* amorphous Si44N62H26 (a model of SiN:H at 20 at.% H concentration), reaction Si-N + HF → Si-F + H-N of one molecule with one Si-N bond, at one 1.86 Å bond picked for a low product, with the attacked Si bonded to 4 N, and the leaving N to 3 Si at angles of 120° and 128° to the bond, at the transition state: r2SCAN+rVV10 (remark: the glass is a bond-switching model) imag. freq. (rest of host fixed) 147 cm⁻¹, interatomic distance from the attacked Si center to the leaving-group N 2.06 Å, internuclear distance r between the attacked silicon and the fluorine of the attacking molecule 2.38 Å, distance of the transferred hydrogen atom from the molecule's fluorine atom 1.29 Å, r(leaving N···transferred H) 1.15 Å
* borophosphosilicate glass with a 3:2:14 molar ratio of boron to phosphorus to silicon (model composition Si28B6P4O75), reaction P=O + H2O → P(OH)-OH of one molecule with one P=O bond, at one 1.45 Å bond picked as typical, with the attacked P bonded to O at 1.45, O at 1.57, O at 1.57 and O at 1.58 Å, and the double bond's O to P at 1.45 Å, the 2nd of 2 such, at the transition state: r2SCAN+rVV10 (remark: the glass is a bond-switching model) imag. freq. (rest of host fixed) 1069 cm⁻¹, distance from the attacked P to the double bond's O 1.54 Å, internuclear distance r between the attacked phosphorus and the oxygen of the attacking molecule 2.03 Å, distance of the transferred hydrogen atom from the molecule's oxygen atom 1.28 Å, distance from the double bond's O to the transferred H 1.18 Å
* amorphous SiOₓ with x = 1.75 (modelled as Si40O70), reaction Si-O + H2O → Si-OH + H-O of one molecule with one Si-O bond, at one 1.62 Å bond picked as typical, with the attacked Si bonded to 4 O, and the leaving O to 2 Si at an angle of 125° to the bond, at the transition state: r2SCAN+rVV10 (remark: the glass is a bond-switching model; the highest of 2 saddles) imag. freq. (rest of host fixed) 696 cm⁻¹, interatomic distance from the attacked Si center to the leaving-group O 1.84 Å, internuclear distance r between the attacked silicon and the oxygen of the attacking molecule 1.81 Å, distance of the transferred hydrogen atom from the molecule's oxygen atom 1.29 Å, r(leaving O···transferred H) 1.14 Å
* hydrogenated amorphous silicon carbide (a-SiC:H, 42 at.% H, Si40C44H60 cell), reaction Si-Si + HF → Si-F + H-Si of one molecule with one Si-Si bond, at one 2.21 Å bond picked as typical, with the attacked Si bonded to 1 H, 2 C and 1 Si, and the leaving Si to 3 C and 1 Si at angles of 88°, 100° and 115° to the bond, at the transition state: r2SCAN+rVV10 (remark: the glass is a bond-switching model; other bonds change too; the attacked bond doesn't fully break) imag. freq. (rest of host fixed) 1029 cm⁻¹, d(Si_attacked–Si_leaving) 2.41 Å, internuclear distance r between the attacked silicon and the fluorine of the attacking molecule 2.29 Å, distance of the transferred hydrogen atom from the molecule's fluorine atom 1.34 Å, r(leaving Si···transferred H) 1.79 Å
* fluorine-doped silicate glass (SiOF) with 7 at% F (Si36F8O68 supercell), reaction Si-O + NH3 → Si-NH2 + H-O of one molecule with one Si-O bond, at one 1.63 Å bond picked for a low transition state and for a low product, with the attacked Si bonded to 4 O, and the leaving O to 2 Si at an angle of 123° to the bond, at the transition state: r2SCAN+rVV10 (remark: the glass is a bond-switching model) imag. freq. (rest of host fixed) 64 cm⁻¹, interatomic distance from the attacked Si center to the leaving-group O 2.53 Å, internuclear distance r between the attacked silicon and the nitrogen of the attacking molecule 1.82 Å, distance of the transferred hydrogen atom from the molecule's nitrogen atom 1.09 Å, r(leaving O···transferred H) 1.51 Å
* amorphous Hf2Si2O5N2, reaction Hf-N + NH3 → Hf-NH2 + H-N of one molecule with one Hf-N bond, at one 2.33 Å bond picked as typical, with the attacked Hf bonded to 6 O and 1 N, and the leaving N to 1 Si and 3 Hf at angles of 90°, 101° and 114° to the bond, at the transition state: r2SCAN+rVV10 (remark: a learned potential made the glass; other bonds change too) imag. freq. (rest of host fixed) 722 cm⁻¹, interatomic distance from the attacked Hf center to the leaving-group N 3.57 Å, internuclear distance r between the attacked hafnium and the nitrogen of the attacking molecule 2.08 Å, distance of the transferred hydrogen atom from the molecule's nitrogen atom 1.25 Å, r(leaving N···transferred H) 1.30 Å
* non-crystalline Si4O5N2, reaction Si-O + HF → Si-F + H-O of one molecule with one Si-O bond, at the top of the barrier, where Si bonded to 3 O and 1 N is attacked and O bonded to 2 Si (bond angle 94°) leaves, for one 1.64 Å bond chosen for a low TS: r2SCAN+rVV10 (remark: a learned potential made the glass) imag. freq. (rest of host fixed) 625 cm⁻¹, interatomic distance from the attacked Si center to the leaving-group O 1.75 Å, internuclear distance r between the attacked silicon and the fluorine of the attacking molecule 2.06 Å, distance of the transferred hydrogen atom from the molecule's fluorine atom 1.18 Å, r(leaving O···transferred H) 1.19 Å
* amorphous hydrogenated silicon with 10 at.% hydrogen content (simulated as H12Si108), reaction Si-H + H2O → Si-OH + H2 of one molecule with one Si-H bond, at one 1.49 Å bond picked as typical, with the attacked Si bonded to H at 1.49, H at 1.49, Si at 2.30 and Si at 2.30 Å, and the leaving H to 1 Si, at the transition state: r2SCAN+rVV10 (remark: a learned potential made the glass) imag. freq. (rest of host fixed) 1199 cm⁻¹, interatomic distance from the attacked Si center to the leaving-group H 1.72 Å, internuclear distance r between the attacked silicon and the oxygen of the attacking molecule 1.84 Å, distance of the transferred hydrogen atom from the molecule's oxygen atom 1.13 Å, distance of the transferred hydrogen atom from the leaving hydrogen atom 1.18 Å
* non-crystalline ZrO2, reaction Zr-O + H2 → Zr-H + H-O of one molecule with one Zr-O bond, at one 2.16 Å bond picked for a low product, with the attacked Zr bonded to 6 O, and the leaving O to 3 Zr at angles of 101° and 102° to the bond, at the transition state: r2SCAN+rVV10 (remark: a learned potential made the glass; other bonds change too; the attacked bond doesn't fully break) imag. freq. (rest of host fixed) 80 cm⁻¹, interatomic distance from the attacked Zr center to the leaving-group O 2.25 Å, distance between the attacked Zr and the attacking H of the molecule 2.28 Å, d(H_attacking–H_transferred) 0.84 Å, r(leaving O···transferred H) 1.45 Å
* OSG (SiCOH) with one methyl group per Si atom (modeled as Si22C22O33H66), reaction Si-O + HF → Si-F + H-O of one molecule with one Si-O bond, transition state of attack on Si bonded to 3 O and 1 C at one representative 1.63 Å bond, displacing O bonded to 2 Si at 133° to that bond: r2SCAN+rVV10 (remark: the glass is a bond-switching model) imag. freq. (rest of host fixed) 270 cm⁻¹, interatomic distance from the attacked Si center to the leaving-group O 1.79 Å, internuclear distance r between the attacked silicon and the fluorine of the attacking molecule 2.01 Å, distance of the transferred hydrogen atom from the molecule's fluorine atom 1.32 Å, r(leaving O···transferred H) 1.08 Å
* borosilicate glass with four B to 15 Si (modelled as Si30B8O72), reaction Si-O + H2O → Si-OH + H-O of one molecule with one Si-O bond, at one 1.62 Å bond picked for a low transition state, with the attacked Si bonded to 4 O, and the leaving O to 2 Si at an angle of 149° to the bond, at the transition state: r2SCAN+rVV10 (remark: the glass is a bond-switching model) imag. freq. (rest of host fixed) 788 cm⁻¹, interatomic distance from the attacked Si center to the leaving-group O 1.93 Å, internuclear distance r between the attacked silicon and the oxygen of the attacking molecule 1.77 Å, distance of the transferred hydrogen atom from the molecule's oxygen atom 1.15 Å, r(leaving O···transferred H) 1.27 Å
* hydrogenated amorphous silicon carbonitride (a-SiCN:H, 39 at.% H, Si36N22C28H54 cell), reaction Si-H + HF → Si-F + H2 of one molecule with one Si-H bond, at one 1.5 Å bond picked for a low product, with the attacked Si bonded to 1 H, 2 N and 1 C, and the leaving H to 1 Si, at the transition state: r2SCAN+rVV10 (remark: the glass is a bond-switching model) imag. freq. (rest of host fixed) 686 cm⁻¹, interatomic distance from the attacked Si center to the leaving-group H 1.78 Å, internuclear distance r between the attacked silicon and the fluorine of the attacking molecule 2.16 Å, distance of the transferred hydrogen atom from the molecule's fluorine atom 1.25 Å, distance of the transferred hydrogen atom from the leaving hydrogen atom 0.91 Å
* a-SiOC (9 at.% C, H-free, Si42C10O64 supercell), reaction Si-O + NH3 → Si-NH2 + H-O of one molecule with one Si-O bond, at one 1.68 Å bond picked for a low transition state and for a low product, with the attacked Si bonded to 3 O and 1 C, and the leaving O to 2 Si at an angle of 125° to the bond, at the transition state: r2SCAN+rVV10 (remark: the glass is a bond-switching model) imag. freq. (rest of host fixed) 132 cm⁻¹, interatomic distance from the attacked Si center to the leaving-group O 2.51 Å, internuclear distance r between the attacked silicon and the nitrogen of the attacking molecule 1.85 Å, distance of the transferred hydrogen atom from the molecule's nitrogen atom 1.07 Å, r(leaving O···transferred H) 1.57 Å
* a-SiBCN containing 8 at.% H (Si28B24N54C8H10 cell), reaction Si-N + HF → Si-F + H-N of one molecule with one Si-N bond, at one 1.83 Å bond picked for a low product, with the attacked Si bonded to 3 N and 1 C, and the leaving N to 1 B and 2 Si at angles of 97° and 127° to the bond, at the transition state: r2SCAN+rVV10 (remark: the glass is a bond-switching model) imag. freq. (rest of host fixed) 404 cm⁻¹, interatomic distance from the attacked Si center to the leaving-group N 1.97 Å, internuclear distance r between the attacked silicon and the fluorine of the attacking molecule 2.39 Å, distance of the transferred hydrogen atom from the molecule's fluorine atom 1.11 Å, r(leaving N···transferred H) 1.38 Å
* PSG with a 1:8 P:Si atomic ratio (modeled as Si32P4O74), reaction P=O + HF → P(F)-OH of one molecule with one P=O bond, at one 1.46 Å bond picked as typical, with the attacked P bonded to 4 O, and the double bond's O to 1 P, at the transition state: r2SCAN+rVV10 (remark: the glass is a bond-switching model) imag. freq. (rest of host fixed) 309 cm⁻¹, distance from the attacked P to the double bond's O 1.55 Å, internuclear distance r between the attacked phosphorus and the fluorine of the attacking molecule 2.22 Å, distance of the transferred hydrogen atom from the molecule's fluorine atom 1.45 Å, distance from the double bond's O to the transferred H 1.04 Å
* amorphous SiOCN with 11% H (modelled as Si40O40N18C10H14), reaction Si-O + H2 → Si-H + H-O of one molecule with one Si-O bond, at one 1.63 Å bond picked as typical, with the attacked Si bonded to 2 O, 1 N and 1 C, and the leaving O to 2 Si at an angle of 126° to the bond, at the transition state: r2SCAN+rVV10 (remark: the glass is a bond-switching model; the attacked bond doesn't fully break) imag. freq. (rest of host fixed) 1123 cm⁻¹, interatomic distance from the attacked Si center to the leaving-group O 1.83 Å, distance between the attacked Si and the attacking H of the molecule 1.67 Å, d(H_attacking–H_transferred) 1.12 Å, r(leaving O···transferred H) 1.15 Å
* organosilicate glass (SiCOH) with one methyl group to three Si (modelled as Si30C10O55H30), reaction Si-O + HF → Si-F + H-O of one molecule with one Si-O bond, at one 1.62 Å bond picked as typical, with the attacked Si bonded to 4 O, and the leaving O to 2 Si at an angle of 132° to the bond, at the transition state: r2SCAN+rVV10 (remark: the glass is a bond-switching model; the highest of 2 saddles) imag. freq. (rest of host fixed) 354 cm⁻¹, interatomic distance from the attacked Si center to the leaving-group O 1.79 Å, internuclear distance r between the attacked silicon and the fluorine of the attacking molecule 1.93 Å, distance of the transferred hydrogen atom from the molecule's fluorine atom 1.30 Å, r(leaving O···transferred H) 1.09 Å
* non-crystalline Na2Si2O5, reaction Si-O + H2O → Si-OH + H-O of one molecule with one Si-O bond, at one 1.57 Å bond picked for a low transition state, with the attacked Si bonded to 4 O, and the leaving O to 1 Si and 3 Na at angles of 119°, 119° and 120° to the bond, at the transition state: r2SCAN+rVV10 (remark: a learned potential made the glass; other bonds change too; the attacked bond doesn't fully break) imag. freq. (rest of host fixed) 174 cm⁻¹, interatomic distance from the attacked Si center to the leaving-group O 1.64 Å, internuclear distance r between the attacked silicon and the oxygen of the attacking molecule 2.33 Å, distance of the transferred hydrogen atom from the molecule's oxygen atom 1.56 Å, r(leaving O···transferred H) 1.03 Å
* amorphous InGaZnO4, reaction Ga-O + H2 → Ga-H + H-O of one molecule with one Ga-O bond, at one 2.01 Å bond picked as typical, with the attacked Ga bonded to 5 O, and the leaving O to 2 Ga and 2 Zn at angles of 89°, 106° and 126° to the bond, at the transition state: r2SCAN+rVV10 (remark: a learned potential made the glass; other bonds change too; reducing the cations instead may be far more favourable) imag. freq. (rest of host fixed) 348 cm⁻¹, interatomic distance from the attacked Ga center to the leaving-group O 3.33 Å, distance between the attacked Ga and the attacking H of the molecule 1.78 Å, d(H_attacking–H_transferred) 0.83 Å, r(leaving O···transferred H) 1.44 Å
* hydrogenated amorphous silicon carbonitride (a-SiCN:H, 21 at.% H, Si46N32C26H28 cell), reaction Si-C + H2O → Si-OH + H-C of one molecule with one Si-C bond, at one 1.91 Å bond picked for a low product, with the attacked Si bonded to 2 N and 2 C, and the leaving C to 1 H and 3 Si at angles of 84°, 114° and 122° to the bond, at the transition state: r2SCAN+rVV10 (remark: the glass is a bond-switching model) imag. freq. (rest of host fixed) 674 cm⁻¹, interatomic distance from the attacked Si center to the leaving-group C 2.38 Å, internuclear distance r between the attacked silicon and the oxygen of the attacking molecule 1.91 Å, distance of the transferred hydrogen atom from the molecule's oxygen atom 1.08 Å, r(leaving C···transferred H) 1.55 Å
* organosilicate glass (SiCOH) with two methyl groups to three Si (modelled as Si27C18O45H54), reaction Si-CH3 + HCl → Si-Cl + CH4 of one molecule with one Si-CH3 bond, at one 1.83 Å bond picked for a low transition state, with the attacked Si bonded to 3 O and 1 C, and the leaving C to 3 H and 1 Si at angles of 111°, 111° and 111° to the bond, at the transition state: r2SCAN+rVV10 (remark: the glass is a bond-switching model) imag. freq. (rest of host fixed) 213 cm⁻¹, interatomic distance from the attacked Si center to the leaving-group C 2.19 Å, internuclear distance r between the attacked silicon and the chlorine of the attacking molecule 2.65 Å, distance of the transferred hydrogen atom from the molecule's chlorine atom 1.88 Å, r(leaving C···transferred H) 1.19 Å
* amorphous HfSiO4, reaction Hf-O + NH3 → Hf-NH2 + H-O of one molecule with one Hf-O bond, at one 2.11 Å bond picked as typical, with the attacked Hf bonded to 6 O, and the leaving O to 1 Si and 2 Hf at angles of 92° and 135° to the bond, at the transition state: r2SCAN+rVV10 (remark: a learned potential made the glass; other bonds change too; the attacked bond doesn't fully break) imag. freq. (rest of host fixed) 316 cm⁻¹, interatomic distance from the attacked Hf center to the leaving-group O 2.42 Å, internuclear distance r between the attacked hafnium and the nitrogen of the attacking molecule 2.20 Å, distance of the transferred hydrogen atom from the molecule's nitrogen atom 1.66 Å, r(leaving O···transferred H) 0.98 Å